| crystal | case | functional | remark | result |
|---|---|---|---|---|
| α-cristobalite SiO2(101) with 4.9 nm⁻² of single (non-geminal) silanols and 3.7 nm⁻² of added HF | recoil ejection of HF from the surface, kick along the outward normal to the group HF as a whole, which has no covalent bonds to the surface and whose F lies 0.45 Å below the highest atom, 1.63 nm² cell at 0 K | r2SCAN molecular dynamics | not checked against measurements; may be off, as the trajectory didn't conserve energy well; the threshold for a recoil of one of its atoms alone could be quite different | threshold recoil energy (at which the F leaves as FH(OH2)) 1.33 eV |
| (111) surface of copper, initially bare, with 1.5 oxygen atoms added per square nanometer | recoil ejection of O from the surface, kick along the outward normal to the O atom, which has 3 O-Cu bonds to the surface and is outermost, 0.66 nm² cell at 0 K | r2SCAN molecular dynamics | this method missed its lab check on differences between elements' cohesive energies; may be off, as the trajectory didn't conserve energy well | threshold recoil energy 4.89 eV; ratio of the threshold recoil energy to the frozen-atom removal energy 1.04 |
| fluorinated MgO(111), with 13.1 bridging F per nm² | recoil ejection of O from the surface, kick along the outward normal to the O atom, which has 6 O-Mg bonds to the surface and lies 2.18 Å below the highest atom, 0.91 nm² cell at 0 K | r2SCAN molecular dynamics | not checked against measurements; it probably has to squeeze past another atom | threshold recoil energy 22.3 eV; ratio of the threshold recoil energy to the frozen-atom removal energy 2.18 |
| hydroxylated β-Ga2O3(010), with 5.8 terminal OH and 5.8 bridging OH per nm² | recoil ejection of H from the surface, kick along the outward normal to the H atom, which has 1 H-O bond to the surface and is outermost, 1.37 nm² cell at 0 K | r2SCAN molecular dynamics | not checked against measurements | threshold recoil energy 5.55 eV; ratio of the threshold recoil energy to the frozen-atom removal energy 1.03 |
| initially clean GaAs(110) surface with Cl added to a coverage of 3.0 × 10¹⁴ cm⁻² | recoil ejection of GaCl from the surface, kick along the outward normal to the group GaCl as a whole with ligands that it shared with its neighbours, which has 3 Ga-As and 1 Cl-Ga bonds to the surface and whose Ga lies 1.91 Å below the highest atom, 1.35 nm² cell at 0 K | r2SCAN molecular dynamics | not checked against measurements; it passes close to another atom; the threshold for a recoil of one of its atoms alone could be quite different | threshold recoil energy 5.77 eV; ratio of the threshold recoil energy to the frozen-atom removal energy 1.18 |
| initially clean TiN(100) surface with O added to a coverage of 8.4 × 10¹⁴ cm⁻² | recoil ejection of TiO from the surface, kick along the outward normal to the group TiO as a whole with ligands that it shared with its neighbours, which has 5 Ti-N and 1 O-Ti bonds to the surface and whose Ti lies 1.80 Å below the highest atom, 0.71 nm² cell at 0 K | r2SCAN molecular dynamics | not checked against measurements; it probably has to squeeze past another atom; a weaker kick sends it skimming sideways, and might free it in the end; the threshold for a recoil of one of its atoms alone could be quite different | threshold recoil energy 13.4 eV; ratio of the threshold recoil energy to the frozen-atom removal energy 1.31 |
| bare Si0.5Ge0.5(100)-p(2×2) with asymmetric dimers | recoil ejection of Si from the surface, kick along the outward normal to the Si atom, which has 3 Si-Ge and 1 Si-Si bonds to the surface and lies 1.55 Å below the highest atom, 1.22 nm² cell at 0 K | r2SCAN molecular dynamics | not checked against measurements; it probably has to squeeze past another atom | threshold recoil energy 9.43 eV; ratio of the threshold recoil energy to the frozen-atom removal energy 1.27 |
| initially bare NiAl(110), then modified (added Cl: 4.3 per nm²) | recoil ejection of Cl from the surface, kick along the outward normal to the Cl atom, which has 1 Cl-Ni and 1 Cl-Al bonds to the surface and is outermost, 0.92 nm² cell at 0 K | r2SCAN molecular dynamics | not checked against measurements; the fragment may still share charge with the slab where its flight was stopped | threshold recoil energy 3.85 eV; ratio of the threshold recoil energy to the frozen-atom removal energy 1.11 |